Formula & Space group & Case & expt. & Functional & Remark & Result \\
\hline
AlAs2B & P1 & - & - & DFT (LDA) & - & calculated widest gap near the Fermi level 0.709 eV; calculated gap between filled and empty levels 0.709 eV \\
ordered Mg0.25Hg0.75Se0.5Te0.5 & Cmm2 & - & - & DFT-HSE06 & - & calculated widest gap near the Fermi level 0.639 eV; calculated gap between filled and empty levels 0.639 eV \\
CoSb2-type IrN2 & - & - & - & DFT-r2SCAN & - & calculated widest gap near the Fermi level 0.495 eV; calculated gap between filled and empty levels 0.495 eV \\
H3RbSi & P21/m & - & - & DFT-HSE06 & - & calculated widest gap near the Fermi level 2.815 eV; calculated gap between filled and empty levels 2.815 eV \\
B1 NY & - & - & band gap = 1.5 eV & DD-RSH-CAM & - & calculated widest gap near the Fermi level 1.139 eV; calculated gap between filled and empty levels 1.139 eV \\
BMg3N3 & P63/m & - & - & DFT-HSE06 & - & calculated widest gap near the Fermi level 3.242 eV; calculated gap between filled and empty levels 3.242 eV \\
ZnTiNb2O8 & P2 & neutral Nb vacancy (4-fold site), 24-atom cell & - & OFR2 & - & calculated widest gap near the Fermi level 1.558 eV; calculated gap between filled and empty levels 0.000 eV \\
CuKMgS2 & P2/c & neutral point defect V_Mg, 40-atom cell & - & DFT-HSE06 & doubtful: a hybrid seldom loses a moment, so this one has probably kept a false state from its start & calculated widest gap near the Fermi level 2.671 eV; calculated gap between filled and empty levels 0.554 eV; net spin moment of the cell 0.000 μB; largest spin moment on one atom 0.407 μB \\
GeMg2O8Sn2 & C2/m & - & - & WC & - & calculated widest gap near the Fermi level 2.217 eV; calculated gap between filled and empty levels 2.217 eV \\
delafossite CuLaO2 & - & - & - & DD-r²SCANH & - & calculated widest gap near the Fermi level 4.562 eV; calculated gap between filled and empty levels 4.562 eV \\
ordered Cd0.75Zn0.25Se & Pm & - & - & vdW-DF3-opt1 & - & calculated widest gap near the Fermi level 0.449 eV; calculated gap between filled and empty levels 0.449 eV \\
zinc-blende CdTe & - & - & band gap = 1.56 eV (bulk) & HSE03 & - & calculated widest gap near the Fermi level 1.341 eV; calculated gap between filled and empty levels 1.341 eV \\